With DD-PBE0 on HSE06 geometries, we obtain for the Cu–Ga complex (Cu_Zn–Ga_Zn) in ZnO (charge +1, spin 1/2, about C1 symmetry, nucleus: Zn with 4 O at 1.96 to 1.99 Å, 3.17 Å from the atom with the most spin) a zinc-67 nuclear quadrupole coupling constant (NQCC) of -3.40 MHz and a spin density integrated over the atom's Voronoi cell of 0.001 electrons.